First-principles data

Crystal & Space group & Method & Formation energy [eV/atom] \\
\hline
Ba$_3$Rh$_4$Zn$_4$ & I$\bar{4}$3m, cubic & r2SCAN & -0.4 \\
Zn$_2$AsCl & P4$_1$2$_1$2, tetragonal & r2SCAN+rVV10 & -0.6 \\
NiRu2Al3 & P-3m1 & r2SCAN & -0.8 \\
LaNiGa$_3$ & I4mm, tetragonal & r2SCAN & -0.7 \\